DFT results

[HSE06 hybrid DFT] monoclinic HfO2, pair made of a niobium-for-hafnium substitution and a carbon-for-oxygen substitution, charge +2, spin 1/2, on the O site with 3 Hf at a mean 2.08 Å, about C1 symmetry, nucleus: Nb with 6 O at 1.99 to 2.19 Å and 1 C at 2.02 Å, part of the defect, 2.02 Å from the atom with the most spin (remark: transition-metal guests' couplings missed their lab check; much of the isotropic part may be the PAW potential's error; the PAW potential put a test molecule's isotropic part far off; the orbital term is left out, and may be large): smallest-magnitude principal value of the ⁹³Nb hyperfine tensor = -14.6 MHz, intermediate-magnitude principal value of the ⁹³Nb hyperfine tensor = 20.0 MHz, largest-magnitude principal value of the ⁹³Nb hyperfine tensor = 33.8 MHz, core spin-polarization correction to the Fermi-contact hyperfine parameter a_iso of ⁹³Nb = -3.54 MHz